DFT (PBEsol) gives the Co2FeMn(010) surface [Imm2] (4.0 Å film) a vacuum work function of 4.6 eV.

DFT (PBE) gives a (110) surface slab of Br6Cs2Pt (about 8 Å thick (on the ordered crystal's own axes), with F for the outermost Br) a CBM depth below vacuum of 4.1 eV.

HSE06@PBE predicts that ordered WS0.5Se1.5 [P3m1] has a computed largest spacing between adjacent energy levels near the Fermi level of 1.276 eV and a computed energy of the lowest unoccupied state relative to the highest occupied state of 1.276 eV.

Experimentally, MgO (Fm-3m) has an electron affinity of 0.85 eV. PBE+D3(BJ) predicts that the MgO(110) surface (4.5 Å film) has a CBM depth below vacuum of 3.3 eV.

SevenNet-0+D3(BJ) (machine-learned potential) predicts that a neutral O interstitial in perovskite KMgF3 [Pm-3m] (40-atom cell, from the pure elements) has a defect formation energy of 3.2 eV.

r²SCAN+D3(BJ) predicts that an atomically thin sheet of GaS [P63mc] (3 layers) has a mean nearest-neighbour (NN) spacing of 2.326 angstrom, an out-of-plane distance between the outermost atoms of 20.08 angstrom and a mean layer spacing of 7.751 angstrom.

r²SCAN+D4 gives a neutral mercury vacancy defect in ordered Hg0.25Zn0.75S [P-4m2] (under +1.2% of biaxial strain in the (001) plane (on the ordered crystal's own axes), 32-atom cell) (remark: doubtful: the moment doesn't fit the electron count, so bands are partly filled on this k-mesh) a net spin magnetisation per cell of 0.585 Bohr magnetons and a largest on-site spin moment of 0.053 Bohr magnetons.

DFT (PBE) predicts that the ordered GeS0.5Se0.25Te0.25(010) surface [Cm] (7.9 Å film) has an ionization energy of 4.9 eV.

DFT (r2SCAN) predicts that the CoFe(100) surface [Cmmm] (7.0 Å film) has a vacuum work function of 3.8 eV.

HSE06@PBE predicts that Hf3ZrO8 [Amm2] has a computed largest spacing between adjacent energy levels near the Fermi level of 6.393 eV and a computed energy of the lowest unoccupied state relative to the highest occupied state of 6.393 eV.

DFT (PBE) predicts that the ordered Mg0.5Zn0.5O(110) surface [P4/mmm] (10.5 Å film) (remark: doubtful: it includes the strain energy of another functional's geometry) has a surface energy of 0.5 J/m2.

PBE+rVV10L predicts that a sheet of Ti3SnS8 [P-3m1] (1 layer) (remark: doubtful: it includes the strain energy of another functional's geometry) has a formation energy per atom of -1.0 eV/atom.